First-principles data

Rh2PdSb (space group I4/mmm), Ni substituting for Rh, 1 in 16; r2SCAN; lattice constant a 4.149 Å; lattice constant c 7.135 Å; mean distance from the doped site to its 12 nearest neighbours 2.766 Å; change in volume per atom -0.523 %
PtN2O2 (space group R-3m), Pd at the Pt position, 1 in every 7 substituted; rVV10; computed widest gap near the Fermi level 1.089 eV; computed gap between filled and empty levels 1.089 eV
Al8PAs5Sb2 (space group Pm), neutral P-on-Sb antisite (site 1 of 2), supercell size: 48 atoms; HSE06; computed widest gap near the Fermi level 1.621 eV; computed gap between filled and empty levels 1.621 eV
HfRhAs (space group Pnma), (001) surface, t_film = 11.3 Å; r²SCAN+SOC; density of states within about 0.2 eV of the Fermi level 0.356 states/eV per atom
Ba2Ag3In4Ga (space group P-4m2), neutral Ba monovacancy, supercell size: 30 atoms; N12; density of states within about 0.4 eV of the Fermi level 0.559 states/eV per atom
ordered In0.5Al0.5N (space group R3m), neutral In-on-Al antisite (site 1 of 2), supercell size: 32 atoms; PBEsol; computed widest gap near the Fermi level 0.484 eV; computed gap between filled and empty levels 0.484 eV; vs measured: In0.5Al0.5N (alloy, wurtzite, P63mc): optical gap = 2.56 eV (film, sputtered on sapphire, degenerate n-type 10^20-10^21 cm-3, Burstein-Moss shifted)
ordered Ag2Se0.25Te0.75 (space group P1), neutral Ag monovacancy (next to 3 Ag and 3 Te), supercell size: 24 atoms; mTASK; computed widest gap near the Fermi level 0.756 eV; computed gap between filled and empty levels 0.000 eV
PdAg4Sn, (100) slab, about 9 Å thick, orientation given in the ordered crystal's axes, with gold in place of the outermost silver; PBEsol; mean distance to the nearest neighbour 2.727 Å; height between the outermost atoms 6.906 Å; distance from a replaced site to the nearest atom of the rest of the film 2.729 Å
LuAu3 (space group Pmmn), (100) surface, t_film = 4.9 Å; WC; density of states within about 0.2 eV of the Fermi level 0.347 states/eV per atom
Ni7Al (space group I4/mmm), (100) surface, t_film = 5.2 Å; r2SCAN; work function 4.86 eV
La2CoPtGe4 (space group Amm2); PBEsol; bulk modulus 110 GPa
TiWB2 (space group Amm2), neutral Ti-on-W antisite, 28-atom cell; r2SCAN; mean outward shift of the defect site's first shell of neighbours 0.001 Å; largest shift of a host atom 0.025 Å